r²SCAN+rVV10 predicts that a tetragonal P4mm BaTiO3(001) ferroelectric capacitor with Pt(001) electrodes under short-circuit boundary conditions (BaO-terminated film, 25 cation planes, fcc Pt electrodes clamped to the film lattice, abrupt monodomain model, planes counted from the interface opposite the one P points toward) (remark: not checked against measurements) has a local density of states at the Fermi energy in cation plane 25 of 0.019 per eV per cation.